Ca2HgZn2 (space group I4/mmm)
functional: r2SCAN
hyperbolic bandwidth: 0.00 eV
CIELAB chroma C*_ab: 3
color coordinate L*: 91
a*: 0.00
b* color value (+ yellow, − blue): 3
minimum ħω_p over polarizations: 4.45 eV

rubidium cadmium tin arsenide Rb2Cd3SnAs4 (space group Cm)
functional: r2SCAN+rVV10
hyperbolic bandwidth: 0.00 eV
CIELAB chroma C*_ab: 6
color coordinate L*: 62
a*: 2
b* color value (+ yellow, − blue): -5
flat-surface solar absorptance: 70 %

Chevrel-type CdMo6S8
functional: r2SCAN
hyperbolic bandwidth: 0.00 eV
CIELAB chroma C*_ab: 6
color coordinate L*: 71
a*: 6
b* color value (+ yellow, − blue): -2
minimum ħω_p over polarizations: 1.67 eV

Li6Cu8Al15 intermetallic (space group P-3m1)
functional: r2SCAN
hyperbolic bandwidth: 0.00 eV
CIELAB chroma C*_ab: 4
color coordinate L*: 84
a*: 0.00
b* color value (+ yellow, − blue): -4
minimum ħω_p over polarizations: 4.66 eV

SrMgPd (space group Pnma)
functional: r2SCAN
hyperbolic bandwidth: 0.00 eV
CIELAB chroma C*_ab: 8
color coordinate L*: 83
a*: 0.00
b* color value (+ yellow, − blue): 8
minimum ħω_p over polarizations: 3.51 eV

MgAgAl intermetallic (space group Pnma)
functional: r2SCAN
hyperbolic bandwidth: 0.00 eV
CIELAB chroma C*_ab: 8
color coordinate L*: 84
a*: -2
b* color value (+ yellow, − blue): -7
minimum ħω_p over polarizations: 5.44 eV

orthorhombic TiNiSi (space group Pnma)
functional: r2SCAN
hyperbolic bandwidth: 0.00 eV
CIELAB chroma C*_ab: 2
color coordinate L*: 78
a*: -1
b* color value (+ yellow, − blue): 2
flat-surface solar absorptance: 44 %

ThAl3 (space group P63/mmc)
functional: r2SCAN
hyperbolic bandwidth: 0.00 eV
CIELAB chroma C*_ab: 2
color coordinate L*: 85
a*: -1
b* color value (+ yellow, − blue): 2
minimum ħω_p over polarizations: 4.21 eV

rhodium iridium oxide RhIrO4 (space group P2/c)
functional: r2SCAN
hyperbolic bandwidth: 0.00 eV
CIELAB chroma C*_ab: 7
color coordinate L*: 64
a*: -2
b* color value (+ yellow, − blue): 6
minimum ħω_p over polarizations: 0.98 eV

lithium aluminum silicide Li2AlSi3 (space group P-4m2)
functional: r2SCAN
hyperbolic bandwidth: 0.34 eV
CIELAB chroma C*_ab: 5
color coordinate L*: 71
a*: -2
b* color value (+ yellow, − blue): -5
minimum ħω_p over polarizations: 1.75 eV

Au4Sn5 intermetallic (space group Imm2)
functional: r2SCAN+rVV10
hyperbolic bandwidth: 0.00 eV
CIELAB chroma C*_ab: 4
color coordinate L*: 90
a*: -1
b* color value (+ yellow, − blue): 3
minimum ħω_p over polarizations: 5.56 eV

barium molybdenum nitride BaMoN2 (space group P4/nmm)
functional: r2SCAN
hyperbolic bandwidth: 0.00 eV
CIELAB chroma C*_ab: 30
color coordinate L*: 62
a*: -17
b* color value (+ yellow, − blue): 24
minimum ħω_p over polarizations: 2.54 eV

strontium ruthenium germanide SrRu2Ge2 (space group I4/mmm)
functional: r2SCAN
hyperbolic bandwidth: 0.00 eV
CIELAB chroma C*_ab: 2
color coordinate L*: 70
a*: -2
b* color value (+ yellow, − blue): 1
minimum ħω_p over polarizations: 2.70 eV

Nb2VSiC (space group Cmcm)
functional: r2SCAN
hyperbolic bandwidth: 0.00 eV
CIELAB chroma C*_ab: 8
color coordinate L*: 78
a*: -1
b* color value (+ yellow, − blue): 8
minimum ħω_p over polarizations: 2.86 eV

Ti2CCl2 (space group P-3m1)
functional: r2SCAN+rVV10
hyperbolic bandwidth: 0.98 eV
CIELAB chroma C*_ab: 14
color coordinate L*: 57
a*: 12
b* color value (+ yellow, − blue): 7
minimum ħω_p over polarizations: 0.24 eV

ordered Zr0.5Ti0.5Te2 (space group P2/m)
functional: r2SCAN+rVV10
hyperbolic bandwidth: 0.00 eV
CIELAB chroma C*_ab: 8
color coordinate L*: 63
a*: 8
b* color value (+ yellow, − blue): -3
minimum ħω_p over polarizations: 1.61 eV

palladium telluride Pd2Te (space group Fm-3m)
functional: r2SCAN
hyperbolic bandwidth: 0.00 eV
CIELAB chroma C*_ab: 24
color coordinate L*: 60
a*: 23
b* color value (+ yellow, − blue): -1
minimum ħω_p over polarizations: 6.18 eV

Mg2Pt intermetallic (space group Pnma)
functional: r2SCAN
hyperbolic bandwidth: 0.00 eV
CIELAB chroma C*_ab: 11
color coordinate L*: 90
a*: -1
b* color value (+ yellow, − blue): 11
minimum ħω_p over polarizations: 5.73 eV

Mg5Hg4Sb (space group P4/mmm)
functional: r2SCAN+rVV10
hyperbolic bandwidth: 0.00 eV
CIELAB chroma C*_ab: 14
color coordinate L*: 95
a*: -5
b* color value (+ yellow, − blue): 13
minimum ħω_p over polarizations: 6.00 eV

barium platinum copper phosphide Ba2PtCuP2 (space group P-6m2)
functional: r2SCAN+rVV10
hyperbolic bandwidth: 0.58 eV
CIELAB chroma C*_ab: 9
color coordinate L*: 66
a*: -2
b* color value (+ yellow, − blue): 8
minimum ħω_p over polarizations: 0.25 eV

corundum-type Ti2O3 (space group R-3c)
functional: r2SCAN+rVV10
hyperbolic bandwidth: 0.49 eV
CIELAB chroma C*_ab: 21
color coordinate L*: 82
a*: -12
b* color value (+ yellow, − blue): 18
flat-surface solar absorptance: 47 %

CaCd2In intermetallic (space group Fm-3m)
functional: r2SCAN
hyperbolic bandwidth: 0.00 eV
CIELAB chroma C*_ab: 4
color coordinate L*: 86
a*: 3
b* color value (+ yellow, − blue): -3
minimum ħω_p over polarizations: 6.66 eV

thorium nickel silicide ThNiSi (space group P63/mmc)
functional: r2SCAN
hyperbolic bandwidth: 0.00 eV
CIELAB chroma C*_ab: 4
color coordinate L*: 75
a*: 3
b* color value (+ yellow, − blue): -3
minimum ħω_p over polarizations: 1.95 eV

strontium magnesium germanide Sr2MgGe2 (space group P4/mbm)
functional: r2SCAN
hyperbolic bandwidth: 0.00 eV
CIELAB chroma C*_ab: 11
color coordinate L*: 66
a*: 0.00
b* color value (+ yellow, − blue): -11
minimum ħω_p over polarizations: 2.55 eV

Pt3Ga2Al3Si (space group P3m1)
functional: r2SCAN
hyperbolic bandwidth: 0.00 eV
CIELAB chroma C*_ab: 44
color coordinate L*: 91
a*: -8
b* color value (+ yellow, − blue): 44
minimum ħω_p over polarizations: 5.58 eV

scandium iridium phosphide Sc2Ir6P (space group Fm-3m)
functional: r2SCAN
hyperbolic bandwidth: 0.00 eV
CIELAB chroma C*_ab: 6
color coordinate L*: 82
a*: -3
b* color value (+ yellow, − blue): 5
minimum ħω_p over polarizations: 3.77 eV

Hf3ZrP4 (space group P3m1)
functional: r2SCAN
hyperbolic bandwidth: 0.00 eV
CIELAB chroma C*_ab: 11
color coordinate L*: 77
a*: -3
b* color value (+ yellow, − blue): 10
minimum ħω_p over polarizations: 2.48 eV

CsPt4Si4 (space group I4/m)
functional: r2SCAN+rVV10
hyperbolic bandwidth: 0.00 eV
CIELAB chroma C*_ab: 5
color coordinate L*: 71
a*: 1
b* color value (+ yellow, − blue): -5
minimum ħω_p over polarizations: 2.72 eV

CaCu4Sn2 intermetallic (space group I4/mcm)
functional: r2SCAN
hyperbolic bandwidth: 0.00 eV
CIELAB chroma C*_ab: 1
color coordinate L*: 78
a*: 0.00
b* color value (+ yellow, − blue): -1
minimum ħω_p over polarizations: 4.92 eV

lithium strontium bismuth iodide LiSrBi2I (space group P4/nmm)
functional: r2SCAN+rVV10
hyperbolic bandwidth: 1.37 eV
CIELAB chroma C*_ab: 14
color coordinate L*: 83
a*: -1
b* color value (+ yellow, − blue): 14
minimum ħω_p over polarizations: 0.35 eV

TiMoRe (space group P-3m1)
functional: r2SCAN
hyperbolic bandwidth: 0.00 eV
CIELAB chroma C*_ab: 2
color coordinate L*: 80
a*: 0.00
b* color value (+ yellow, − blue): 2
minimum ħω_p over polarizations: 5.71 eV

SrPd2Ga2 intermetallic (space group I4/mmm)
functional: r2SCAN
hyperbolic bandwidth: 0.00 eV
CIELAB chroma C*_ab: 17
color coordinate L*: 85
a*: -2
b* color value (+ yellow, − blue): 17
minimum ħω_p over polarizations: 5.70 eV